Computed values

DFT-LDA predicts that HfZrSn2S8 (space group Cm) (remark: doubtful: it includes the strain energy of another functional's geometry) has an E_form of -1.1 eV per atom. r²SCAN predicts that Sc3GaAlN5 (space group I4mm) has a mean atomic volume of 11 Å3/atom. r²SCAN predicts that silver copper aluminum selenide (AgCuAl2Se4) (space group I-42m) has a density ρ of 4.884 g/cm^3, a mean nearest-neighbor separation of 2.443 Å, a lattice constant a of 5.592 Å, a unit-cell parameter c of 11.77 Å and an avg. NN distance at the Se site (4 neighbors) of 2.467 Å. HSE gives scandium cobalt nickel boride (ScCoNi2B2) (space group Cccm) a density of states within about 0.4 eV of the Fermi energy of 0.270 states/eV per atom and a highest Γ-point phonon frequency of the simulation cell of 729.9 cm⁻¹. r²SCAN0 gives silver mercury aluminum telluride (AgHg2AlTe4) (space group I-42m) (P = 6 GPa) a computed energy band gap of 2.2 eV. PET-OMat-S (machine-learned potential) predicts that In3Al3P5As (space group Cm) has a Hill-averaged shear modulus G_H of 36.57 GPa, a polycrystalline Young's modulus (Hill) of 92.86 GPa, a ν_VRH of 0.270, a Vickers hardness predicted by an empirical model of 5.522 GPa, a polycrystalline longitudinal elastic wave velocity v_l of 5.529 km s⁻¹ and a transverse acoustic velocity v_T in polycrystalline form of 3.105 km s⁻¹. DFT-LDA gives Ga2NSb (space group Pmc2_1) (P = 8 GPa) a mean atomic volume of 17 Å3/atom. AM05+SOC gives MgVO2 (space group C2/m) (+2% uniaxial strain along [100]) a magnetic moment per atom of 0.0 μ_B/atom. r²SCAN predicts that ordered Ga0.5Al0.5N (space group Pmn2_1) has a lattice constant a of 3.144 Å, a unit-cell parameter b of 5.445 Å, a unit-cell parameter c of 5.088 Å, a density ρ of 4.756 g/cm^3 and a mean nearest-neighbor separation of 1.899 Å. r²SCAN predicts that francium scandium oxide (FrScO2) (space group I-42d) has a computed smallest direct gap of 3.943 eV. PET-MAD-S 1.6 (machine-learned potential) predicts that ordered Mo0.5W1.5Ta (space group Amm2) (remark: without LO-TO splitting) has a highest phonon wavenumber at q = 0 (without LO–TO splitting) of 209 cm⁻¹. DFT-LDA gives In2BNP2 (space group Cm) (lattice fixed to that of Ga2BNP2) a density of states within about 0.2 eV of the Fermi energy of 0.060 states/eV per atom.